Computed values

Calculations on monoclinic (P21/c) Hf0.5Zr0.5O2 with Er on 6.25% of the cation sites and compensating vacancies on 1.56% of the O sites (clamped to the polar phase's (111) plane at +2% biaxial strain, in its own lowest orientation, one quasi-random Hf15Zr15Er2O63 cell) with r2SCAN+rVV10 (remark: not checked against measurements) yield a relative energy with respect to the ferroelectric Pca2_1 film of -0.6 meV per formula unit.

Calculations on H_ad on the Si-terminated TaSi₂(10-12) slab already bearing 7.9 CH₃ adsorbates per nm² (A = 1.53 nm²) with rev-vdW-DF2 (remark: the surface itself rearranges; the layer has a lower arrangement that the search missed) yield a nearest-neighbour H_ads–Si_surf distance of 1.69 Å and a nearest-neighbour H_ads–Ta_surf distance of 1.92 Å.

Calculations on antipolar orthorhombic Pbca Hf₀.₅Zr₀.₅O₂ with cation fractions of 3.12% barium and 6.25% tantalum (zero pressure, one Zr₁₅Hf₁₄Ta₂BaO₆₄ SQS) with LDA (remark: not checked against measurements) yield a shortest axis of the pseudocubic unit cell of 4.982 Å, a median of the three pseudocubic lattice parameters of 5.033 Å and a largest pseudocubic lattice parameter of 5.209 Å.

With r2SCAN + T-matrix and Boltzmann transport, we obtain for K on Ga's site in β-Ga2O3 in C2/m (octahedral Ga site, charge -2, no free-carrier scattering, 1e20 defects/cm³) (remark: this method missed its lab check on dopants that give free carriers; the defect's scattering is probably a little low; the longest shear waves are probably too slow) an average inverse phonon lifetime due to defects at 1 THz of 0.80 ns⁻¹.

Calculations on the etch step *OH + *OH → *O + H2O(g) (H2O forming from OH and a neighbouring OH; once the site has reacted with 2 HF) on clean wurtzite ZnO(10-10) surface (in-plane cell area of 1.34 nm²) with HSE06-D3(BJ)//r2SCAN+rVV10 (remark: not checked against measurements; the initial surface may have a lower form) yield a reaction barrier of 1.84 eV and a reverse activation barrier with respect to the adsorbed final state of 1.34 eV.

Calculations on cadmium incorporated on the silicon sublattice in orthorhombic TiSi₂ in Cmcm (lowest-energy inequivalent site) with optB86b-vdW on r2SCAN geometries (remark: not checked against measurements) yield a defect formation energy of dissolved Cd, chemical potentials fixed by bulk Cd and bulk Si of 1.22 eV.

Calculations on the band of the wag of CH2 bonded to C and Zn (mixed with the rock of CH3 bonded to C; one mode per cell) at the reacting site after the step O-SiMe3* + ZnEt2 → O-ZnEt* + SiMe3Et (earlier: SiMe3(NMe2) binds at O-H and loses NMe2 as HNMe2) on hydroxylated α-Al2O3(0001), with 15.3 bridging OH per nm² (1.4 nm² cell) with rev-vdW-DF2 (remark: not checked against measurements; the product may have lower forms) yield a surface-normal component of the infrared intensity per cell of 0.2 km/mol.

Calculations on the band of the antisymmetric N-B stretch of BH2 bonded to B and N (2 modes per cell) at the reacting site after the step N-H* + B2H6 → N-B2H5* + H2 on β-Si3N4(0001) with 6.0 NH2 and 6.0 NH per nm² (1.5 nm² cell) with r2SCAN+rVV10 (remark: the product may have lower forms) yield a mean bond distance of the stretching bonds of 1.549 Å, a longitudinal interatomic force constant (Cartesian IFC) of the bond of 12.9 eV/Å² and a share of the assigned vibration in the band of 38 %.

With LAK on r2SCAN+rVV10 geometries, we obtain for 2H-WS₂:Ge (P63/mmc, [Ge] = 7.7×10²⁰ cm⁻³, 2.08% of S sites) (bulk layered crystal, periodic neutral dopants, undoped r2SCAN+rVV10 lattice, site symmetry 3m, no SOC) (remark: not checked against measurements; another form is close in energy, and other methods may prefer it; other states lie between the host-like edges) a calculated doping-induced change in the separation of the host-like conduction and valence band edges of -0.054 eV.

With r²SCAN, we obtain for a Ga atom (bonded to 5 O; 3.71 Å from the defect) at an O vacancy holding two H (charge 0; as two H on metals; the missing O was bonded to 1 In and 2 Ga; nearest metals Ga at 2.0 Å, In at 2.0 Å, Ga at 2.4 Å, Ga at 3.0 Å and Ga at 3.2 Å) in amorphous In-Ga mixed oxide with a molar In-to-Ga ratio of 1:5 (remark: not checked against measurements; a learned potential made the glass; with the core hole its sign may differ) an initial-state gallium 1s core-electron binding energy minus its mean value in the film without defects of 0.09 eV and an initial-state gallium 1s core-electron binding energy minus that of the same atom without the defect of -0.15 eV.

With HSE06 on r2SCAN geometries, we obtain for a Ga atom (bonded to 4 O; 3.37 Å from the defect) at an O vacancy holding one H (charge +1; as H on metal; the missing O was bonded to 2 Ga and 1 Zn; nearest metals Zn at 1.9 Å, Ga at 2.0 Å, Ga at 2.5 Å, Ga at 3.1 Å and Ga at 3.2 Å) in amorphous Ga-Zn mixed oxide with a molar Ga-to-Zn ratio of 2:1 (remark: such values missed their lab check; a learned potential made the glass) a quadrupole interaction constant C_Q of the ⁷¹Ga nucleus of -9.8 MHz.

Calculations on Si–Si bond rupture in aqueous medium with F⁻ as the etching species (silicon represented by the cluster Si(OH)₃–SiF₃) (3 extra explicit H2O, [etchant] = 1 M, associative pathway) with r2SCAN-D4/SMD//B3LYP-D4 (remark: this method missed its lab check) yield a relative Gibbs energy of the post-reaction complex (25 °C, separated reactants as zero) of -95.8 kJ/mol.

With optB86b-vdW on r2SCAN geometries, we obtain for iron incorporated on the silicon sublattice in hexagonal Pd₂Si in P-62m (lowest of the nonequivalent sites, elemental-reference or zero-vacancy-energy bounds for the rich limits, equilibrium with other compounds disregarded) (remark: not checked against measurements) a dissolution energy of Fe from bulk Fe (Pd-rich) of 0.17 eV and a dissolution energy of Fe from bulk Fe (Si-rich) of 2.19 eV.

Calculations on the reaction Ir(CH2CHCH2)(CO)3* → Ir(CH2CHCH)(CO)3* + H* on Ir(211) precovered with 7.7 CO per nm² (1.82 nm² cell) with optB88-vdW//rev-vdW-DF2 (remark: the same calculation in rev-vdW-DF2 missed its lab check on clean surfaces' barriers; only an estimate, as no saddle converged; it binds differently on the clean surface) yield a ΔE_a,app (covered − clean), with gas-phase reference states of 1.42 eV.

With rev-vdW-DF2, we obtain for SiHI₂ adsorbed on the CH₂CHCH₂-precovered Si-terminated CoSi₂(111) surface (6.3 CH₂CHCH₂/nm²) (A = 1.12 nm²) (remark: the surface itself rearranges; only a state on top of the layer, and a chemisorbed one may have been missed; the search may have missed a lower arrangement of the layer) a q_Bader(ads) of -0.14 e, a ΔΦ (after minus before adsorption) of 0.73 eV and a top harmonic vibrational frequency of the adsorbed species of 2036 cm⁻¹.

With r²SCAN, we obtain for beryllium impurity atoms dissolved in hexagonal WC in P-6m2 (chemical-potential range limited by precipitation of the pure elements or by vacancies forming spontaneously, without other compounds as competing phases) (remark: not checked against measurements) an equilibrium activation energy for diffusion by the interstitial mechanism, relative to its most stable site (W-rich limit) of 5.53 eV and an equilibrium activation energy for diffusion by the interstitial mechanism, relative to its most stable site (C-rich limit) of 5.53 eV.